Computed values

1. α-cristobalite SiO2(101) at a single-silanol coverage of 4.9 groups/nm², etch step (*O)3Si(NH2) + HF(g) + H2O(g) → (*O)2SiF(NH2) + *OH + H2O(g) (HF breaking the Si-O back bond, with H2O as the proton's relay), 1.63 nm² cell: HSE06-D3(BJ)//r2SCAN+rVV10 with a ωB97M-V cluster correction (remark: r2SCAN+rVV10 missed its lab check on barriers; a better way to the gas may need less; a proton is already shared or passed in the adsorbed state; other bonds change too) overall barrier (largest rise from any state to a later one, desorption included) 1.77 eV
2. hydroxylated monoclinic HfO2(001), with 7.6 bridging OH per nm², reaction O-H* + O-Si(SiCl3)Cl2* → (O)2Si(SiCl3)Cl* + HCl (later ligand exchange; following O-H* + Si2Cl6 → O-Si(SiCl3)Cl2* + HCl; the grafted Si is bonded to two O and one OH of the surface; SiCl3 = trichlorosilyl), 1.06 nm² cell: RPBE//r2SCAN+rVV10 (remark: r2SCAN+rVV10 missed its lab check on barriers; the path ends above the lowest product, and the step's own rise may be far lower; the saddle covers only part of the step; the saddle may be that of another motion) overall barrier (largest rise from any state to a later one, desorption included) 1.37 eV